Simulation summary

CaF2 (111) grown on CaZnF4 (112)
functional: r²SCAN+rVV10 with HSE06 band edges
valence band offset Ev(CaF2) − Ev(CaZnF4): -0.604 eV
conduction band offset Ec(CaF2) − Ec(CaZnF4): 1.07 eV

Fm-3m Pt(111) on I4/mcm TiSb2(112)
functional: r²SCAN+rVV10
W_sep: 3.14 J/m^2
minimum atom–atom distance between film and substrate: 2.61 Å
interfacial contact potential: 1.35 eV

CeO2 (110)/AlP (110) junction
functional: r²SCAN+rVV10
W_sep: 2.03 J/m^2
minimum atom–atom distance between film and substrate: 1.78 Å
interface dipole: -2.55 eV

Zr2OsZn (space group Fm-3m, No. 225)
functional: DFT (r2SCAN)
total magnetic moment per atom: 0.0 μB/atom

hexagonal Co (0001)/MgO (100) junction
functional: r²SCAN+rVV10
minimum atom–atom distance between film and substrate: 2.30 Å
interface dipole: 1.90 eV

ThN (100)/Cu (100) junction
functional: r²SCAN+rVV10
W_sep: 2.42 J/m^2
minimum atom–atom distance between film and substrate: 3.20 Å
interfacial contact potential: -2.07 eV

Im-3m Mo(100) on I41/amd YPO4(110)
functional: r²SCAN+rVV10
minimum atom–atom distance between film and substrate: 2.18 Å
interface dipole: 0.292 eV

Cd9O2S7 (space group P-4m2, No. 115)
functional: derived from HSE06 and from an estimate of the branch point (r²SCAN+rVV10)
shifted branch-point energy relative to the conduction band minimum: 0.44 eV

Ta2O5 (110) grown on P (010)
functional: r²SCAN+rVV10 with HSE06 band edges
valence band offset Ev(Ta2O5) − Ev(P): -2.20 eV
conduction band offset Ec(Ta2O5) − Ec(P): 2.10 eV

Fm-3m PbF2(111) on P63/mmc MoTe2(0001)
functional: r²SCAN+rVV10
W_sep: 0.289 J/m^2
minimum atom–atom distance between film and substrate: 3.20 Å
interface dipole: 0.0927 eV

Cd/CdS (000-1)
functional: DFT (r2SCAN)
interface energy: 0.304 J/m^2

YB6 (111)/V3B4 (001) junction
functional: r²SCAN+rVV10
W_sep: 3.49 J/m^2
minimum atom–atom distance between film and substrate: 1.68 Å
interfacial contact potential: -0.0197 eV

InSb (100)/Si2CN4 (100) junction
functional: r²SCAN+rVV10
W_sep: 0.718 J/m^2
minimum atom–atom distance between film and substrate: 2.09 Å
interface dipole: -1.09 eV

SrS (100)/hexagonal BN (0001) junction
functional: r²SCAN+rVV10
W_sep: 0.332 J/m^2
minimum atom–atom distance between film and substrate: 3.41 Å
interface dipole: 0.255 eV

Ca2BiScO6 (space group P2_1/c, No. 14)
functional: G₀W₀@r²SCAN (with r²SCAN's spin-orbit coupling added)
calculated minimum direct band gap (G0W0+SOC): 4.43 eV
calculated direct QP gap minus fundamental QP gap (G_0W_0, SOC included): 0.11 eV

Pd (100)/LiF (100) junction
functional: r²SCAN+rVV10
remark: this method failed a lab check: work of separation
W_sep: 0.629 J/m^2

Lu2AgGa3 (space group P3m1), (01-12) surface
functional: DFT (r2SCAN)
E_surf: 1.3 J/m^2

ScSi (001)/PdGa (100) junction
functional: r²SCAN+rVV10
W_sep: 2.22 J/m^2
minimum atom–atom distance between film and substrate: 2.29 Å
interfacial contact potential: -0.883 eV

Hf9HgSn2 (space group P4_2/mmc, No. 131)
functional: DFT (r2SCAN)
enthalpy of formation: -0.2 eV per atom

rhombohedral GeTe (11-20) contacted by In (101)
functional: r²SCAN+rVV10 with HSE06 band edges
remark: this method failed a lab check: a barrier's change between two metals on one substrate
electron injection barrier: 0.569 eV

P63/mmc Mg(0001) on R-3m PdCoO2(01-12)
functional: r²SCAN+rVV10
W_sep: 2.53 J/m^2
minimum atom–atom distance between film and substrate: 1.99 Å
interfacial contact potential: -1.24 eV

ZrSiO4 (100) (zircon type)–Mo (110) interface
functional: r²SCAN+rVV10
interface distance d_int: 1.95 Å

I-42d CuAlSe2(110) on F-43m AlAs(110)
functional: r²SCAN+rVV10 with HSE06 band edges
valence band offset Ev(CuAlSe2) − Ev(AlAs): -0.219 eV
conduction band offset Ec(CuAlSe2) − Ec(AlAs): 0.110 eV

Zr5Si3O (space group P6_3/mcm, No. 193), partner: Mg(0001)
functional: r²SCAN+rVV10
Wad on Mg(0001) (r²SCAN+rVV10): 2.32 J/m^2
r2SCAN+rVV10 wetting ratio with Mg(0001): 1.64

Fm-3m KCl(100) on P42/mnm GeO2(100)
functional: r²SCAN+rVV10
W_sep: 0.341 J/m^2
minimum atom–atom distance between film and substrate: 2.69 Å
interface dipole: -0.632 eV

Pt/ZnSe (001)
functional: r²SCAN with HSE06 band edges
remark: this method failed a lab check: a barrier's change between two contacts on one III–V crystal; this method failed a lab check: a barrier's change between two nitrides or other such compounds on Si or Ge
electron injection barrier: 1.17 eV
hole injection barrier: 1.12 eV
experimental value: Pt on ZnSe: Schottky barrier for electrons 1.4 eV (300 K, n-type)

TiO2 (110) [P4_2/mnm]/Te (10-10) junction, fit 2
functional: r²SCAN+rVV10
W_sep: 0.247 J/m^2
minimum atom–atom distance between film and substrate: 2.97 Å
interface dipole: 0.342 eV

4H-SiC with an a-Lu0.7Al0.3O1.5 overlayer
functional: r²SCAN with hybrid band edges
remark: a learned potential made the glass
ΔEv (barrier for holes): 2.43 eV

BaNb7O9 (001)/SrS (100) junction
functional: r²SCAN+rVV10
minimum atom–atom distance between film and substrate: 2.53 Å
interface dipole: -0.0541 eV

Ag (110)/1L SnSe contact
functional: r²SCAN+rVV10
unrelaxed work of adhesion: 0.972 J/m^2
vertical distance between the monolayer and the surface: 2.29 Å
contact work function: 4.22 eV
vacuum level with the sheet relative to that without it: -0.228 eV

R3m RbIO3(11-20) on R-3m CdCN2(01-12)
functional: r²SCAN+rVV10
W_sep: 0.571 J/m^2
minimum atom–atom distance between film and substrate: 2.32 Å
interface dipole: -0.343 eV

double perovskite Sr2InSbO6
functional: DFT (r2SCAN)
volume per atom: 13 A^3/atom